Crystal	Symmetry	Theory	Remark	net magnetization [μ_B/atom]
Ca2MgCuSb4	P-4m2	PBEsol	-	0.00
LaAu3In3Sn	Pmm2	r2SCAN	-	0.00
NaInTi2O6	Pmc2_1	HSE06	-	0.00
Na2TiGeO5	Ima2	r2SCAN	-	0.00
TlF	P-43m	r²SCAN+rVV10	-	0.00
LiAs4O6Br	C2/m	r²SCAN+rVV10	-	0.00
Zr3CON	Imm2	PBE	-	0.00
Ba5Mg44P10	Cmmm	r2SCAN	-	0.00
AuCl	I4_1/amd	r²SCAN+D4	-	0.00
Y2UO6	Immm	r²SCAN+D4	-	0.00
PtSiO4	Cmcm	PBE	-	0.00
CsPt2AuTe4	Cmmm	PBE	-	0.00
fergusonite NdNbO4	-	r2SCAN	4f moments left out	0.00
BaHoFe2O5	P4/mmm	PBEsol	4f moments left out	0.00
PdPb	P6_3/mmc	PBEsol	-	0.00
LiSr3NbO6	R-3c	HSE06	-	0.00